Simulation summary

We ran PBEsol on Mn3CoSi4 in R3, #146 and found that its area-weighted mean surface energy from the Wulff construction is 2.531 J m⁻², its flatness of the equilibrium crystal habit is 1, its Wulff shape elongation is 1.01, its Wulff crystal sphericity is 0.96 and its formation energy of a 5 nm nanoparticle is -0.342 eV/atom.
When Ni on Al's site in In7AlSb8 in F-43m is calculated with r²SCAN+rVV10, against HSE06's band edges, the E_A − E_V is 0.11 eV and the min(E_T − E_V, E_C − E_T) for the deepest defect level is 0.11 eV.